Computed values

[r2SCAN] BiTeBr in No. 156: r2SCAN-calculated ε_inf = 9.18
[r2SCAN] ordered ZnGe0.5Si0.5As2 in No. 82: r2SCAN-calculated ε_inf = 12.01
[r2SCAN] Sn2GaRbO6 in No. 12: r2SCAN-calculated ε_inf = 3.40
[r2SCAN] As2O3 in Pc: r2SCAN-calculated ε_inf = 3.62
[r2SCAN] Zn2SeIBr in Imm2: r2SCAN-calculated ε_inf = 4.66
[r2SCAN] β-PtO2: r2SCAN-calculated ε_inf = 13.71
[r2SCAN] RbSrBiO3 in P3: r2SCAN-calculated ε_inf = 3.42
[r2SCAN] AlNaTe2 in No. 33: r2SCAN-calculated ε_inf = 5.68
[r2SCAN] CsBiMo2O8 in P-3m1: r2SCAN-calculated ε_inf = 3.24
[r2SCAN] YAgS2 in P-421m: r2SCAN-calculated ε_inf = 6.99
[r2SCAN] CuAuH2S2 in P2/c: r2SCAN-calculated ε_inf = 5.74
[r2SCAN] Li2Ba2CeO5 in C2/m: r2SCAN-calculated ε_inf = 4.08
[r2SCAN] BaTlI3 in No. 63: r2SCAN-calculated ε_inf = 4.06
[r2SCAN] BaOHCl in No. 186: r2SCAN-calculated ε_inf = 2.68
[r2SCAN] Cu2ZnB2Se5 in C2: r2SCAN-calculated ε_inf = 8.59
[r2SCAN] La2CaTe4 in No. 122: r2SCAN-calculated ε_inf = 9.64
[r2SCAN] SrCa3Br4F4 in P4mm: r2SCAN-calculated ε_inf = 3.14
[r2SCAN] NbVO10P2 in No. 85: r2SCAN-calculated ε_inf = 4.21
[r2SCAN] InMg3Sb3 in No. 20: r2SCAN-calculated ε_inf = 11.33
[r2SCAN] PtK2P2 in No. 63: r2SCAN-calculated ε_inf = 8.24
[r2SCAN] Ba3PbS4 in Pm-3m: r2SCAN-calculated ε_inf = 6.36
[r2SCAN] Cs2Se3 in No. 36: r2SCAN-calculated ε_inf = 4.76
[r2SCAN] SrZnF4 in I41/a: r2SCAN-calculated ε_inf = 2.22
[r2SCAN] PbAgTeI in No. 156: r2SCAN-calculated ε_inf = 9.83